{"formula": "α-cristobalite SiO2(101) with 4.9 single silanols per nm²", "case": "gain peak (mostly the O-H stretch of hydrogen-bonded OH bonded to Si) in the infrared difference spectrum (after less before, reacting groups only, field normal to the surface, 20 cm-1 line width) of the step O-SiMe3* + AlCl3 → O-AlCl2* + SiMe3Cl (earlier: SiMe3(NMe2) binds at O-H and loses NMe2 as HNMe2), 1.6 nm² cell", "xc": "r²SCAN+rVV10", "remark": "not checked against measurements; the product may have lower forms", "ΔI_IR gained per cell (equal-height single line) [km/mol]": 150}
{"formula": "atomic S on the bare (-111) surface of monoclinic HfO2", "case": "areal density of adsorbates: 0.76 nm⁻²", "xc": "r²SCAN+rVV10", "deformation energy of the surface [eV]": 0.71, "interaction energy between the deformed adsorbate and the deformed surface [eV]": -3.39, "nonlocal dispersion contribution to the adsorption energy [eV]": -0.19, "ΔZPE of adsorption [eV]": 0.05, "ω_max of the adsorbate (harmonic) [1/cm]": 754}